Calculated properties

We ran r2SCAN on HSE06 geometries on an O vacancy complexed with Ti on the Hf site in tetragonal HfSiO4 (hafnium(IV) silicate) in I4_1/amd (charge -1, spin 1/2, about Cs symmetry, nucleus: Ti with 7 O at 2.11 to 2.27 Å, part of the defect and with the most spin) (remark: transition-metal guests' couplings missed their lab check; the orbital term is left out, and may be large; in a test radical the isotropic part was over 25% off the all-electron value) and found that its dipolar hyperfine constant T for ⁴⁷Ti (A∥ = a_iso + 2T) is 17.0 MHz.
We ran PBE0-D3(BJ) on r2SCAN+rVV10 geometries on the reaction Si-O + HF → Si-F + H-O of one molecule with one Si-O bond in non-crystalline Y2Si2O7 (for cleavage of an individual 1.61 Å Si–O bond chosen for a low-lying transition state, target Si bearing 4 O, departing O shared by 1 Si and 2 Y at 88° and 141° to that bond) (remark: a learned potential made the glass; the molecule splits at another bond first; the attacked bond doesn't fully break) and found that its calculated Eg(Γ) of the product cell is 6.50 eV.
When a H interstitial complexed with Ta on the Hf site in ordered Hf0.5Zr0.5O2 in Pc (polar orthorhombic phase, alternating Hf/Zr (001) layers, charge state 0) is calculated with r²SCAN (remark: such values missed their lab check), the initial-state O 1s core-level binding energy shift relative to the pristine crystal, averaged over 2 atoms at 2.9 Å from the defect center (higher value of 2 inequivalent site types at that distance) is 0.05 eV, the initial-state O 1s BE shift vs. pristine bulk (one atom at 3.3 Å from the defect center, lower-valued of 2 distinct environments there) is 0.02 eV, the initial-state chemical shift of the oxygen 1s binding energy, referenced to the perfect lattice, for the atom with the higher value of 2 distinct kinds lying 3.3 Å from the centre of the defect is 0.17 eV and the defect-induced change in the 1s binding energy of one oxygen atom 3.5 Å from the center of the defect (initial-state model, relative to the perfect crystal) is 0.10 eV.
We ran B2GP-PLYP-D3(BJ)//ωB97X-D3(BJ) on the gas-phase dissociation Cr(CO)4(CNMe) → Cr(CO)3(CNMe) + CO (CNMe: methyl isocyanide) (remark: not checked against measurements) and found that its bond cleavage energy at 0 K is 1.84 eV.
We ran r2SCAN ΔSCF on r2SCAN+rVV10 geometries on a C atom (in C8H13Pt; bonded to 3 H and C) of reacted Pt(MeCp)Me3 (split into C8H13Pt (on Ge and Si) and CH3 (on Si)) on buckled-dimer Si0.5Ge0.5(100)p(2×2) surface without adsorbates (adsorbed at a surface density of 0.82 × 10¹⁴ per cm²) (remark: its lab check passed, but had no case like this; one random arrangement of the alloy; other products may be lower) and found that its binding energy Eb of the carbon 1s level with respect to the vacuum level of the surface without adsorbates (calibrated to one measured line) is 290.29 eV.
When Si on the La site complexed with N on the O site in A-type lanthanum sesquioxide (charge +1, spin 1/2, on the O site with 6 La at a mean 2.73 Å, about Cs symmetry, nucleus: La with 6 O at 2.37 to 2.68 Å and 1 N at 2.69 Å, 2.69 Å from the atom with the most spin, mean of 2 alike) is calculated with DD-PBE0 on HSE06 geometries (remark: this charge is never the stable one), the Voronoi spin population of the atom is -0.001 electrons.
We ran ωB97M-V/SMD//B3LYP-D4 with no outer waters on the aqueous [Cd(C3H4N2)2(H2O)4]²⁺ ion (octahedral, singlet, ligand bound by 2 ring N, protonated at ring N ×2; ligand, in any protonation state: pyrazole) and found that its intrinsic atomic orbital partial charge on cadmium is 1.57 e, its mean intrinsic atomic orbital charge per pyrazole ligand is 0.09 e, its mean q_IAO per H₂O ligand is 0.06 e and its most positive IAO partial charge among the hydrogen atoms is 0.432 e.
We ran HSE06 on interstitial hydrogen near the interface between amorphous HfO2 and the underlying amorphous Al2O3 (1.0 Å from interface 1 in a-Al2O3, bonded to 1 O for q = +1 and to 1 Al + 1 Hf for q = -1) (remark: one site in one model; a metastable level; the H stays a proton, with its electrons on the stack's own atoms; this method missed its lab check; includes rebonding) and found that its vertical trap level ET − EV(a-HfO2) for charge 0 → +1 is 3.27 eV, its Franck-Condon relaxation energy in charge state +1 after the vertical transition from 0 is 1.71 eV and its ΔQ = (Σ mi ΔR_i²)^½ between charge states +1 and 0 is 11.0 amu^½ Å.
We ran optB86b-vdW on r2SCAN geometries on Cu diffusing by the vacancy mechanism in orthorhombic TiSi (titanium monosilicide) in Pnma (on the Ti site, paired with a V_Ti, axes b < c < a) (remark: the same calculation in r2SCAN missed its lab check) and found that its Q at fixed vacancy concentration is 2.79 eV.
We ran DD-r2SCAN on a B vacancy in h-boron nitride (μ_tot(q = -1) = 2 μB, μ_tot(q = -2) = 1 μB) (remark: one vibration describes it poorly; such values missed their lab check) and found that its mean number of phonons emitted (Huang–Rhys factor) on relaxing in charge state -1 from the charge -2 geometry is 48, its effective vibrational energy ħΩ of the charge -1 state along the -1/-2 configuration coordinate is 29 meV, its mean number of phonons emitted (Huang–Rhys factor) on relaxing in charge state -2 from the charge -1 geometry is 9.4, its effective vibrational energy ħΩ of the charge -2 state along the -1/-2 configuration coordinate is 81 meV and its emission FWHM at 0 K for hole capture in charge state -2 is 0.39 eV.
When 2H-phase MoS2 (P63/mmc) with 6.25% substitution of Se for S (dopant density 2.3×10²¹ cm⁻³) (bulk layered material, ordered neutral dopants, lattice constants fixed at pristine r2SCAN+rVV10 values, SOC neglected) is calculated with TASK on r2SCAN+rVV10 geometries (remark: not checked against measurements), the ratio of doped to pristine conduction band velocity where EF would lie with one electron per dopant, corrected for the array's zone folding is 1.06, the unfolded conduction-band spectral weight at the Fermi level expected for one electron per dopant is 91 %, the Se-projected weight of the conduction band at the EF expected for one electron per dopant is 1.8 % and the contribution of the replaced host atom to the conduction band before doping, at the Fermi level for one electron per dopant is 1.8 %.
We ran PBEsol ΔSCF on r2SCAN+rVV10 geometries on an N atom (bonded to H and 2 C, and to Hf of the surface) of intact adsorbed HNEt2 on a-HfO2 (6.7 OH/nm²) (adsorbed at a surface density of 0.84 × 10¹⁴ per cm²) (remark: not checked against measurements; one small patch, and a learned potential made the glass) and found that its core-level N 1s binding-energy shift (relative to N bonded to H and 2 C in gaseous HNEt2) is -0.21 eV.
We ran r2SCAN+rVV10 on an O atom (in N2O; bonded to N, and to Si of the surface) of reacted N2O (turned into CH3N2O (with CH3 from the slab, on Si)) on Si(111)–CH3 (one Si–CH3 bond on each surface Si) (adsorbed at a surface density of 0.87 × 10¹⁴ per cm²) (remark: other products may be lower) and found that its r(O-N) is 1.44 Å, its interatomic distance of the O-Si bond (adsorbate to substrate) is 1.72 Å and its height z (z = 0 at the top heavy atom of the adsorbate-free surface) is -0.3 Å.
When the splitting of the cyclic adsorbate CH2CHCHCHCHCH into adsorbed C6H6 and one hydrogen adatom on the (111) face of platinum is calculated with RPBE//rev-vdW-DF2, the activation energy from the adsorbed reactant is 0.82 eV.
When the aqueous cleavage of the Si-O bond of Si(OH)3-OCH3 (a cluster model of deposited SiO2) by water (helped by H3PO4) (3 further explicit waters, etchant at 1 mol/L, associative path) is calculated with LC-ωPBE-D3(BJ)/SMD//B3LYP-D4 (remark: this method missed its lab check), the Gibbs free energy of the reactant complex relative to the separated reactants at 25 °C is 21.2 kJ/mol, the Gibbs free energy of the first transition state (Si-O bond formation and H transfer) relative to the separated reactants at 25 °C is 69.5 kJ/mol, the Gibbs free energy of the intermediate (adduct) relative to the separated reactants at 25 °C is 65.6 kJ/mol and the Gibbs free energy of the product complex relative to the separated reactants at 25 °C is 18.0 kJ/mol.
When the reaction N-Ta(NtBu)(NEt2)2* + N2H4 → N-Ta(NtBu)(NEt2)(NHNH2)* + HNEt2 (co-reactant's ligand exchange; following N-H* + Ta(NtBu)(NEt2)3 → N-Ta(NtBu)(NEt2)2* + HNEt2; the grafted Ta is bonded to one NH of the surface) on β-phase Si3N4(0001) at coverages of 6.0 NH2 nm⁻² and 6.0 NH nm⁻² (A_cell = 1.50 nm²) is calculated with r2SCAN+rVV10 (remark: this method missed its lab check on barriers; a higher saddle may lie on the way), the activation energy from the adsorbed state is 0.96 eV, the saddle-point energy relative to the reactant asymptote is 0.36 eV and the reverse barrier from the adsorbed products is 0.46 eV.
When AlH2(acac) adsorbed on Al/Cu-terminated θ-CuAl2(101) (acac: acetylacetonate) is calculated with rev-vdW-DF2 (remark: this method missed its lab check on binding energies), the G_ads (harmonic), 10 Pa, 200 °C is -0.03 eV, the G_ads (harmonic), 10 Pa, 300 °C is 0.29 eV and the G_ads (harmonic), 10 Pa, 400 °C is 0.61 eV.
When a Zn atom (neighbours O at 1.93, 1.96 and 2.11 Å; H at 1.70 Å; nearest metal Zn at 2.62 Å; 1.7 Å from the defect) at interstitial H (charge -1; as H on metal; nearest metals Zn at 1.7 Å, Zn at 1.7 Å, Zn at 2.1 Å, In at 3.4 Å and Zn at 3.5 Å) in amorphous In-Zn oxide (In:Zn = 1:1) is calculated with LAK ΔSCF on r2SCAN geometries (remark: not checked against measurements; a learned potential made the glass; usually not the lowest form at this charge; includes a lasting rearrangement of the glass; without the cell's charged background, about 0.2 eV higher per unit of positive charge), the Zn 2p core-level binding energy shift relative to the Zn average in the defect-free film is 0.38 eV.
We ran r²SCAN on F-43m InP containing 6.1×10²⁰ cm⁻³ of B_In defects (3.12% of In sites) (periodically arranged neutral dopants, cell fixed to the undoped r2SCAN+rVV10 one) (remark: not checked against measurements) and found that its direction-averaged linear strain of the lattice at zero stress is -0.715 %, its doping-induced linear strain coefficient β (ε = βN) is -11.66 Å³ and its calculated bandgap shift caused solely by the dopants' lattice strain is 0.125 eV.
We ran DD-RSH-CAM + a hydrogenic model with r2SCAN's band mass on a Na interstitial in cubic ordered Ga0.75Al0.25P in P-43m (chemically ordered alloy) (remark: a lower state may be missing; this method missed its lab check) and found that its ε(0/+1) − Ev is 2.33 eV and its Ec − ε(0/+1) is 0.04 eV.
When atomic Ta coadsorbed with a pre-existing Cl adlayer (5.2 atoms nm⁻²) on Si-terminated TaSi2(10-12) (slab cell with a surface area of 1.53 nm²) is calculated with rev-vdW-DF2 (remark: the surface itself rearranges), the Bader charge on the adsorbate (net) is 0.64 e, the ΔΦ (after minus before adsorption) is -0.09 eV and the ω_max of the adsorbate (harmonic) is 162 1/cm.
When NiAl (CsCl prototype), Σ3 (111)[1-10] symmetric tilt GB, O interstitial (1 solute atom per 0.57 nm²) is calculated with PBEsol (remark: not checked against measurements; the fracture surfaces are metastable), the solute-induced change in the work of separation per solute atom in the Rice-Wang model, solute staying where cleavage leaves it (negative = embrittling) is -1.10 eV.
We ran HSE06 ΔSCF on r2SCAN+rVV10 geometries on a surface Zr atom (bonded to 6 O, and to Cl of the adsorbate; 1.4 Å below the adsorbate-free surface's top heavy atom) beside intact adsorbed SiH2Cl2 on bare, unpassivated (-111) surface of the monoclinic polymorph of ZrO2 (adsorbed at a surface density of 0.75 × 10¹⁴ per cm²) (remark: its lab check passed, but had no case like this; its calibration, in a metal, may not carry over; at best metastable, as a reacted form is lower; less sure for a transition metal in a compound) and found that its binding energy Eb of the zirconium 3d5/2 level with respect to the vacuum level of the surface without adsorbates (calibrated to one measured line) is 186.88 eV.
We ran r²SCAN on an O vacancy near the interface of amorphous SiO2 on amorphous InGaZnO4 (model 2) (1.2 Å into the amorphous InGaZnO4 from interface 1) (remark: one site in one model; one charge is only metastable; the defect moves or rebonds away from this site; a lower state of another sort isn't counted; an unsure charge correction; a lower structure may be missing; the same calculation in HSE06 missed its lab check) and found that its (+2/+1) charge transition level above the a-InGaZnO4 VBM is 3.43 eV.
When the reaction Ir(EtCp)(cod)* → Ir(cyclo[CCH2CH2CHCHCH2CH2CH])(EtCp)* + H* on Ir(111) precovered with 3.7 CO per nm² (1.61 nm² cell, cod: 1,5-cyclooctadiene) is calculated with harmonic transition-state theory on RPBE//rev-vdW-DF2 (remark: may be too fast, as any rise to the separated fragments isn't counted; the reactant is unbound in this method, so this means little), the log₁₀ of the forward rate constant kf (s⁻¹) at 200 °C is 6.8, the log₁₀ of the forward rate constant kf (s⁻¹) at 300 °C is 7.9 and the log₁₀ of the forward rate constant kf (s⁻¹) at 400 °C is 8.7.
We ran r2SCAN-D4//rev-vdW-DF2 on solid B3S3Br3 (SMILES BrB1SB(Br)SB(Br)S1) (molecular crystal, SG P21/c, 4 f.u./primitive cell) (remark: the same calculation in rev-vdW-DF2 missed its lab check on differences between like compounds) and found that its electronic energy change on sublimation (no vibrational terms) is 80.2 kJ/mol, its ΔH_subl at T = 298 K is 75.6 kJ/mol and its D4 contribution to ΔE_sub (static) is 55.6 kJ/mol.
When a C interstitial in rhombohedral Bi3SbTe6 in R-3m (chemically ordered alloy) is calculated with r2SCAN+rVV10 with HSE06 band edges (remark: a lower state may be missing; such peaks were too low in GaN; this method missed its lab check on levels), the photoluminescence peak energy for radiative recombination of a valence-band hole with the defect in charge state -1 is 0.29 eV.
When an O atom (neighbours Ga at 1.98 Å (which has 4 O), In at 2.05 Å (4 O), In at 2.06 Å (5 O), Zn at 2.11 Å (4 O); 1.87 Å from the defect) at an O vacancy (charge +2; the missing O was bonded to 3 In and 1 Zn; nearest metals Zn at 2.1 Å, In at 2.3 Å, In at 2.4 Å, In at 2.6 Å and Ga at 3.8 Å) in a-In–Ga–Zn–O with cation ratio In:Ga:Zn = 3:1:1 is calculated with r2SCAN with half a core hole (remark: such values missed their lab check; a learned potential made the glass), the O K-edge onset energy relative to that of the same atom in the defect-free cell is 0.29 eV and the ΔE_centroid (O K-edge XAS, relative to the same atom without the defect) is -0.07 eV.
When an In atom (bonded to 6 O; 2.77 Å from the defect) at interstitial H (charge +1; as a hydroxyl; nearest metals Ga at 2.4 Å, Ga at 2.5 Å, Ga at 2.6 Å, In at 2.8 Å and Ga at 2.8 Å) in amorphous In-Ga oxide (In:Ga = 1:5) is calculated with r²SCAN (remark: not checked against measurements; a learned potential made the glass; without the cell's charged background, about 0.2 eV higher per unit of positive charge; with the core hole its sign may differ), the In 1s binding energy shift without final-state effects, relative to the In average in the defect-free film is -0.03 eV and the initial-state In 1s core-level binding energy shift relative to the same atom in the defect-free structure is 0.17 eV.
When AlSb:Se (F-43m, [Se] = 1.1×10²¹ cm⁻³, 6.25% of the Sb sublattice) (periodic doping, neutral charge state, lattice vectors held at pristine r2SCAN+rVV10 values, SOC off) is calculated with LAK on r2SCAN geometries (remark: not checked against measurements), the energy shift on doping of the lowest component of the split conduction band minimum is -0.133 eV, the spectral weight carried by the lowest level arising from the conduction-band-edge splitting is 66 %, the shift with doping of the next-to-lowest level of the split conduction band minimum (CBM) is 0.114 eV and the Bloch spectral weight of the next-to-lowest level of the split CB edge is 30 %.
We ran PBEsol on yttrium and tantalum co-doped HfO2, antipolar orthorhombic phase (Pbca), at 6.25% and 6.25% of cation sites, respectively (Hf28Y2Ta2O64 SQS supercell, one configuration, matched to the polar phase's (001) plane at 0% biaxial strain, own lowest-energy orientation) (remark: not checked against measurements) and found that its energy above the polar Pca2_1 film is -14.9 meV per formula unit.
We ran HSE06 at r2SCAN's lattice on Zn on the Ga site complexed with C on the O site in β-gallium sesquioxide in C2/m (charge 0, at a 3-fold site of O and a 4-fold site of Ga, C1 symmetry, local vibrational mode: the only one, mainly a stretch of O-C) (remark: its lab check passed, but had no case like this; may lie within the host's longitudinal optical band) and found that its mode frequency (harmonic) is 927 1/cm.